First-principles data

Calculations on a Zn atom (bonded to 4 O; 3.65 Å from the defect) at an O vacancy holding two H (charge 0; as two H on metals; the missing O was bonded to 2 Ga and 1 Zn; nearest metals Zn at 1.7 Å, Ga at 2.0 Å, Ga at 2.7 Å, Zn at 2.8 Å and Zn at 3.5 Å) in amorphous InGaZnO4 of low density (5.24 g/cm³) with HSE06 on r2SCAN geometries (remark: such values missed their lab check; a learned potential made the glass; includes a lasting rearrangement of the glass) yield a ⁶⁷Zn NQCC (C_Q) of 35.3 MHz.
With HSE06 on r2SCAN geometries, we obtain for a Zn atom (with a share of the trapped electrons; neighbours O at 1.94, 1.98 and 2.00 Å; nearest metal Zn at 2.50 Å; 1.76 Å from the defect) at an O vacancy holding one H (charge -1; as H on metal; the missing O was bonded to 4 Zn; nearest metals Zn at 1.6 Å, Zn at 1.8 Å, Zn at 1.9 Å, Zn at 2.1 Å and Zn at 2.9 Å) in amorphous Ga-Zn oxide (Ga:Zn = 1:2) (remark: such values missed their lab check; a learned potential made the glass; it may ionize in a larger cell; metals trap two of the electrons, and in HSE06 such forms are almost never as stable as charge +1) a ⁶⁷Zn NQCC (C_Q) of 14.0 MHz and a ηQ of 0.49.
Calculations on a Zn atom (bonded to 4 O; 3.08 Å from the defect) at an O vacancy (charge 0; the missing O was bonded to 1 In and 3 Zn; nearest metals Zn at 1.4 Å, Zn at 1.8 Å, In at 2.0 Å, Zn at 2.5 Å and Zn at 3.1 Å) in amorphous In-Zn oxide (In:Zn = 1:3) with DFT-r2SCAN (remark: such values missed their lab check; a learned potential made the glass; the structure isn't a minimum in HSE06) yield a ⁶⁷Zn NQCC (C_Q) of 14.2 MHz and a ηQ of 0.80.
Calculations on a Zn atom (bonded to 4 O; to 5 O without the defect; 2.53 Å from the defect) at an O vacancy holding one H (charge -1; as H on metal; the missing O was bonded to 1 In, 1 Ga and 1 Zn; nearest metals Ga at 1.7 Å, In at 2.1 Å, Zn at 2.5 Å, Ga at 2.9 Å and Ga at 3.1 Å) in amorphous In-Ga-Zn oxide (In:Ga:Zn = 1:2:1) with HSE06 on r2SCAN geometries (remark: such values missed their lab check; a learned potential made the glass; it may ionize in a larger cell; metals trap two of the electrons, and in HSE06 such forms are almost never as stable as charge +1) yield a ⁶⁷Zn NQCC (C_Q) of -33.5 MHz.
With DFT-r2SCAN, we obtain for a Zn atom (bonded to 4 O; 3.73 Å from the defect) at an O vacancy (charge +2; the missing O was bonded to 2 In and 1 Zn; nearest metals In at 2.0 Å, In at 2.1 Å, Zn at 2.8 Å, Zn at 3.3 Å and Zn at 3.5 Å) in amorphous indium zinc oxide with an atomic In:Zn ratio of 1:1 (remark: such values missed their lab check; a learned potential made the glass) a ⁶⁷Zn NQCC (C_Q) of -17.5 MHz and a ηQ of 0.47.